We ran r²SCAN on HSE06 geometries on La-site Cr in A-type lanthanum oxide (charge -2, spin 5/2, about C1 symmetry, nucleus: O with 3 La at 2.35 to 2.36 Å and 1 Cr at 2.63 Å, 2.63 Å from the atom with the most spin) (remark: this charge is never the stable one; the ground state is unsure) and found that its oxygen-17 quadrupole coupling constant (QCC) is -1.71 MHz and its integrated spin magnetization in the atom's Voronoi volume is 0.044 electrons.

We ran r²SCAN-D4/SMD//B3LYP-D4 on the aqueous H₂O₂ etch step on an oxidized Hf nitride surface (cluster Hf(OH)₃-NHHf(OH)₃, Hf-N bond broken, O-O bond kept) (3 additional explicit water molecules, 1 M etchant, pathway in which the metal first binds the incoming group) (remark: this method missed its lab check; the metal has fewer neighbors than in many solids, so may react far more easily than its film; the metal may hold too few waters; ωB97M-V's barriers on metals are below measured ones; forms with a further bridge, which can be much lower, were left out) and found that its log10 of the reaction rate per bond in 1/s from the Eyring equation at 25 °C with 1 M etchant is 1.9.

When Al-terminated D023-ZrAl₃(110) under thermal ALD of ZrAl₃ with ZrF₄ and Al(C₂H₅)₃ pulses in that sequence (doses: 10 Pa for 2 s then 100 Pa for 10 s, with 5 s purges) is calculated with a mean-field microkinetic model on rev-vdW-DF2 (worse than guessing on published processes) (remark: this model missed its lab check; no growth of ZrAl3, with solid ZrC favoured; that may be false, as this functional puts deposition too far uphill; growth may be false, as a reactant would probably just condense), the net Al loading per cycle at T = 100 °C is 0.00 atoms/nm² and the net Zr loading per cycle at T = 100 °C is 0.00 atoms/nm².

When Sn/β-Si₃N₄(0001) (single adatom, clean surface) is calculated with HSE06+D3(BJ)//r²SCAN+rVV10 (remark: the same calculation in r2SCAN+rVV10 missed its lab check on metal adatoms; D3's coefficients switch near this geometry; the surface is metastable, as it has a lower form), the E_ad, free-atom reference (negative for exothermic adsorption) is -4.137 eV.

We ran ωB97M-V/C-PCM//B3LYP-D4 on Zr–O bond cleavage by HCl in the zirconium silicate cluster model ZrF₃-OSi(OH)₃ in aqueous solution (3 extra explicit H2O, [preassociated etchant] = 1 M, via initial coordination of the entering group to the metal) (remark: this method missed its lab check; the metal has fewer neighbors than in many solids, so may react far more easily than its film; the metal may hold too few waters; ωB97M-V's barriers on metals are below measured ones; forms with a further bridge, which can be much lower, were left out) and found that its ΔG‡(25 °C, largest rise from reactants or any earlier minimum) is 37.5 kJ mol⁻¹ and its log10 of the Eyring rate constant per bond (s⁻¹) at 25 °C and 1 M preassociated etchant is 6.2.

We ran r²SCAN with a full core hole on an O atom (of a hydroxyl; neighbours Ga at 1.88 Å (which has 4 O), Zn at 2.17 Å (4 O); H at 0.972 Å; 0.97 Å from the defect) at interstitial H (charge +1; as a hydroxyl; nearest metals Ga at 2.4 Å, Zn at 2.7 Å, Zn at 2.9 Å, Zn at 2.9 Å and Ga at 3.1 Å) in InGaZnO₄ in a low-density amorphous state at 5.24 g/cm³ (1 eV broadening applied, energy calibrant: measured ZnO peak) (remark: such values missed their lab check; a learned potential made the glass) and found that its O K-edge XANES onset energy at σ = 0.25 Mb is 533.55 eV, its centroid energy of the O K-edge absorption spectrum between 528 and 548 eV is 539.21 eV and its O K-edge absorption peak energy (single peak) is 536.8 eV.

When an O vacancy near the interface of amorphous HfO2 on amorphous SiO2 (model 2) (2.6 Å into the amorphous HfO2 from interface 1, total charge 0, reaction: the O vacancy + H2 → 2 H on its cations) is calculated with HISS (remark: one path at one site in one model; the products have a lower arrangement; not checked against measurements), the energy of the final state with respect to the neutral site plus free H₂ is -1.29 eV.

When the reaction Al-O + H2O → Al-OH + H-O of one molecule with one Al-O bond in amorphous phase of LaAlO₃ (at one 1.75 Å bond picked as typical, with the attacked Al bonded to 4 O, and the leaving O to 2 Al and 2 La at angles of 85°, 121° and 126° to the bond, at the transition state) is calculated with r²SCAN+rVV10 (remark: a learned potential made the glass; other bonds change too), the net atomic charge on the attacked Al (Bader) is 2.50 e, the Bader charge on the leaving O atom is -1.50 e, the Bader charge q of the O from the incoming molecule is -1.43 e and the QTAIM charge of the transferred H atom is 0.63 e.

When an ordered monolayer of the carboxylic acid C8H8O2 (R-COOH → RCOO* + ½ H2, R = benzyl) on bare Co(0001) (4.76 molecules per nm², 2 per cell) is calculated with BEEF-vdW on rev-vdW-DF2 geometries (remark: this kind of calculation missed its lab check; such changes were mostly too negative), the work function shift relative to the uncoated surface is -1.17 eV.

We ran LDA + Landauer transport on Mn at the Σ5 (001) twist grain boundary in fcc Ir (substituting for Ir, 2.71 solute atoms per nm²) (remark: the same calculation in r2SCAN missed its lab check on pure metals' clean boundaries; what a magnetic solute adds depends strongly on the functional; may not be converged) and found that its spin-up resistance-area product is 1.35 fΩ m² and its spin-down RA product is 1.54 fΩ m².

When the reaction O-Mn(iPr-amd)* + NH3 → O-Mn(NH2)* + HiPr-amd (co-reactant's ligand exchange; following O-H* + Mn(iPr-amd)2 → O-Mn(iPr-amd)* + HiPr-amd; the grafted Mn is bonded to one O and one OH of the surface; iPr-amd = N,N'-diisopropylacetamidinato) on α-cristobalite SiO2(101) with 4.9 single silanols per nm² (1.63 nm² cell) is calculated with r²SCAN+rVV10 (remark: not checked against measurements), the adsorption energy prior to reaction, negative for binding is -0.88 eV, the reaction energy from separated reactants to separated products, best site found is 0.91 eV and the ΔE_rxn from the separated reactants to the adsorbed products, prior to desorption is 0.00 eV.

We ran HSE06 ΔSCF on r²SCAN+rVV10 geometries on a Cl atom (in Cl4Si2; bonded to Si; one of 2 alike) of reacted Si2Cl6 (split into Cl4Si2 (on Al and N) and 2 × Cl (on Al)) on clean AlN(101̄0) surface (surface coverage 1.08 nm⁻²) (remark: its lab check passed, but had no case like this; other products may be lower) and found that its Cl 2p3/2 BE (vs. E_vac of the adsorbate-free surface, one-point calibration to experiment) is 204.98 eV.

When a Si dangling bond (backed by two Si and one O) with added OH near the interface of HfO2/SiO2 on Si(001) (0.5 Å deep in Si, interface 4, bottom Si(001)/SiO₂ interface) is calculated with DFT-r2SCAN (remark: one site in one model; this method missed its lab check), the equilibrium O-H bond length, charge state 0 is 0.967 Å, the ω_e of the O-H stretch, charge state 0 is 3699 cm-1, the anharmonic ν̃(O–H) stretch, charge state 0 is 3491 cm-1, the harmonic O-D stretching-mode wavenumber in the 0 charge state is 2693 cm-1 and the ν_anh(O-D), charge 0 is 2583 cm-1.

We ran r²SCAN-D4//ωB97X-D3(BJ) on the gas-phase dissociative ionization e⁻ + MnCp(CO)(OH2) → Mn(CO)(OH2) + Cp⁺ + 2 e⁻ (remark: not checked against measurements; a ground state's spin is unsure) and found that its E_th (thermochemical, 0 K) is 11.61 eV.

When a shorted capacitor of polar (Pca21) Hf0.5Zr0.5O2 (001) on Ti-ended TiN(111) and under Al(111) (8 cation planes thick, ordered alloy, rock-salt TiN and fcc Al strained to fit the film, abrupt single-domain model, polarization counted from cubic fluorite) is calculated with r²SCAN+rVV10 (remark: not checked against measurements), the lower principal strain of the bottom electrode to fit the film (positive if tensile) is 1.2 %, the higher principal strain of the bottom electrode to fit the film (positive if tensile) is 1.4 %, the lower principal strain of the top electrode to fit the film (positive if tensile) is -6.9 % and the higher principal strain of the top electrode to fit the film (positive if tensile) is 3.2 %.

When Se-site P in ordered Mg₀.₁₂₅Zn₀.₈₇₅Se (#216) (ordered alloy, 16e, first shell of 3 Zn and 1 Mg at 2.47 Å on average, atoms exchanged with elemental reservoirs) is calculated with r²SCAN with HSE06 band edges (remark: not checked against measurements), the ΔH_f (E_F = E_VBM + E_g/2) is 1.90 eV and the equilibrium charge state for a mid-gap Fermi level is -1 e.